Computed values

Crystal; Case; Method; Formed Ti-O bond length in the final state (FS) [Å]
anatase TiO2(001) ALD starting surface with 4.7 terminal hydroxyls (OH) per nm²; reaction O-H* + TiBr4 → O-TiBr3* + HBr (first ligand exchange), A = 1.28 nm² per surface cell; r²SCAN+rVV10; 1.76